[DFT (r2SCAN)] magnesium aluminum oxide spinel, antimony substituting for aluminum: unpaired-spin count for q = +2 = 0.0, unpaired-spin count for q = 0 = 0.0, unpaired-spin count for q = -2 = 0.0, unpaired-spin count for q = -3 = 1, unpaired-spin count for q = -4 = 0.0, μ_Sb in the PAW sphere at defect charge state q = -3 = 0.22 Bohr magnetons